DFT results

Q: What does r2SCAN give for O substituting for N (O$_{\mathrm{N}}$) (next to 3 Hf and 3 Ti) in rhombohedral HfZrTi$_{2}$N$_{4}$ in R$\bar{3}$m (25% O)?
A: The unit-cell edge length a is 3.130 angstrom, the mean dopant–neighbour distance over the 6 closest atoms is 2.289 angstrom and the relative change in volume per atom is 0.864 %.